Computed values

Crystal	Symmetry	System	Method	Remark	Result
InSb	F-43m	in tension along [110], other stresses relaxed	RPBE	-	tensile Cauchy stress σ at a strain of 1% 0.50 GPa; tensile Cauchy stress σ at a strain of 2.5% 1.18 GPa; tensile Cauchy stress σ at a strain of 5% 2.21 GPa; tensile Cauchy stress σ at a strain of 7.5% 3.10 GPa; tensile Cauchy stress σ at a strain of 10% 3.85 GPa; tensile Cauchy stress σ at a strain of 12.5% 4.48 GPa
GaN	#186	ordered In-for-Ga substitution (1 per 6 Ga sites), wurtzite structure, neutral Ga5InN6 cell of symmetry P31m, in tension along [0001], other stresses relaxed	RPBE	-	tensile Cauchy stress σ at a strain of 12.2% 23.3 GPa; tensile Cauchy stress σ at a strain of 12.5% 23.3 GPa; tensile Cauchy stress σ at a strain of 13.1% 22.6 GPa; tensile Cauchy stress σ at a strain of 13.8% 21.5 GPa; tensile Cauchy stress σ at a strain of 15% 15.3 GPa
C	Fd-3m	in tension along [111], other stresses relaxed	r2SCAN meta-GGA	-	tensile Cauchy stress σ at a strain of 1% 11.9 GPa; tensile Cauchy stress σ at a strain of 2.5% 28.3 GPa; tensile Cauchy stress σ at a strain of 5% 51.5 GPa; tensile Cauchy stress σ at a strain of 7.5% 69.3 GPa; tensile Cauchy stress σ at a strain of 10% 81.4 GPa; tensile Cauchy stress σ at a strain of 12.5% 86.4 GPa
Si	#227	under a constant hydrostatic pressure of 8 GPa, in tension along [100], other stresses relaxed, stress and strain counted from the hydrostatic state	DFT (PBEsol)	-	tensile Cauchy stress σ at a strain of 15% 21.5 GPa; tensile Cauchy stress σ at a strain of 17.5% 24.8 GPa; tensile Cauchy stress σ at a strain of 20% 26.9 GPa
TaN	P-6m2	WC-type structure, under a constant hydrostatic pressure of 4 GPa, in tension along [2-1-10], other stresses relaxed, stress and strain counted from the hydrostatic state	RPBE	-	tensile Cauchy stress σ at a strain of 1% 5.35 GPa; tensile Cauchy stress σ at a strain of 2.5% 13.0 GPa; tensile Cauchy stress σ at a strain of 5% 24.6 GPa; tensile Cauchy stress σ at a strain of 7.5% 34.0 GPa; tensile Cauchy stress σ at a strain of 10% 42.0 GPa; tensile Cauchy stress σ at a strain of 12.5% 48.4 GPa
AlN	P63mc	wurtzite structure, under a constant hydrostatic pressure of 4 GPa, in tension along [0001], other stresses relaxed, stress and strain counted from the hydrostatic state	r2SCAN meta-GGA	-	tensile Cauchy stress σ at a strain of 15% 46.9 GPa; tensile Cauchy stress σ at a strain of 17.5% 47.6 GPa; tensile Cauchy stress σ at a strain of 18.8% 46.6 GPa; tensile Cauchy stress σ at a strain of 20% 44.8 GPa
CoSi2	#225	fluorite-type structure, under a constant hydrostatic tension of 2 GPa, in tension along [100], other stresses relaxed, stress and strain counted from the hydrostatic state	r2SCAN meta-GGA	run without spin, though a magnetic state lies lower at the highest stress; past the first instability in r2SCAN	tensile Cauchy stress σ at a strain of 15% 15.0 GPa; tensile Cauchy stress σ at a strain of 17.5% 16.8 GPa; tensile Cauchy stress σ at a strain of 20% 19.0 GPa; tensile Cauchy stress σ at a strain of 22.5% 21.8 GPa; tensile Cauchy stress σ at a strain of 25% 24.5 GPa; tensile Cauchy stress σ at a strain of 27.5% 27.0 GPa
Nb	Im-3m	in tension along [100], other stresses relaxed	RPBE	past the first instability in r2SCAN	tensile Cauchy stress σ at a strain of 7.5% 9.94 GPa; tensile Cauchy stress σ at a strain of 10% 12.6 GPa; tensile Cauchy stress σ at a strain of 12.5% 14.4 GPa; tensile Cauchy stress σ at a strain of 15% 15.7 GPa; tensile Cauchy stress σ at a strain of 17.5% 16.4 GPa; tensile Cauchy stress σ at a strain of 18.8% 16.1 GPa
Ga2O3	#12	β-gallia-type structure, axes b < c < a, β = 104°, in tension along [001], other stresses relaxed	DFT (PBEsol)	-	tensile Cauchy stress σ at a strain of 1% 2.07 GPa; tensile Cauchy stress σ at a strain of 2.5% 5.18 GPa; tensile Cauchy stress σ at a strain of 5% 9.77 GPa; tensile Cauchy stress σ at a strain of 6.2% 11.5 GPa; tensile Cauchy stress σ at a strain of 6.6% 11.9 GPa; tensile Cauchy stress σ at a strain of 7.1% 12.2 GPa
Al3Sc	#221	L12 structure, in tension along [100], other stresses relaxed	RPBE	past the first instability in r2SCAN	tensile Cauchy stress σ at a strain of 30% 16.2 GPa; tensile Cauchy stress σ at a strain of 32.5% 16.1 GPa; tensile Cauchy stress σ at a strain of 35% 15.8 GPa
MoSi2	#139	C11b structure, in tension along [111], other stresses relaxed	RPBE	past the first instability in r2SCAN	tensile Cauchy stress σ at a strain of 12.5% 33.0 GPa; tensile Cauchy stress σ at a strain of 15% 35.1 GPa; tensile Cauchy stress σ at a strain of 16.8% 35.5 GPa; tensile Cauchy stress σ at a strain of 17.5% 35.5 GPa; tensile Cauchy stress σ at a strain of 18.8% 34.8 GPa; tensile Cauchy stress σ at a strain of 20% 32.9 GPa
SiC	#216	in tension along [110], other stresses relaxed	r2SCAN meta-GGA	-	tensile Cauchy stress σ at a strain of 30% 57.0 GPa; tensile Cauchy stress σ at a strain of 32.5% 56.9 GPa; tensile Cauchy stress σ at a strain of 35% 56.4 GPa; tensile Cauchy stress σ at a strain of 37.5% 55.4 GPa
WSi2	#139	C11b structure, under a constant hydrostatic pressure of 8 GPa, in tension along [001], other stresses relaxed, stress and strain counted from the hydrostatic state	r2SCAN meta-GGA	-	tensile Cauchy stress σ at a strain of 1% 5.82 GPa; tensile Cauchy stress σ at a strain of 2.5% 13.7 GPa; tensile Cauchy stress σ at a strain of 5% 24.5 GPa; tensile Cauchy stress σ at a strain of 7.5% 32.7 GPa
Cu	#225	in uniaxial strain normal to (100), lateral lattice held	r2SCAN meta-GGA	-	tensile Cauchy stress σ at a strain of 1.2% 2.34 GPa; tensile Cauchy stress σ at a strain of 3% 5.59 GPa; tensile Cauchy stress σ at a strain of 6% 10.4 GPa; tensile Cauchy stress σ at a strain of 9% 14.4 GPa; tensile Cauchy stress σ at a strain of 12% 17.7 GPa; tensile Cauchy stress σ at a strain of 15% 20.4 GPa
RuAl	#221	under a constant hydrostatic pressure of 8 GPa, in tension along [111], other stresses relaxed, stress and strain counted from the hydrostatic state	RPBE	past the first instability in r2SCAN	tensile Cauchy stress σ at a strain of 30% 24.4 GPa; tensile Cauchy stress σ at a strain of 32.5% 23.9 GPa
GaAs	F-43m	ordered alloy with P on 1 of 8 As sites, neutral Ga8As7P cell of symmetry F-43m, in tension along [111], other stresses relaxed	r2SCAN meta-GGA	-	tensile Cauchy stress σ at a strain of 15% 13.4 GPa; tensile Cauchy stress σ at a strain of 17.5% 13.0 GPa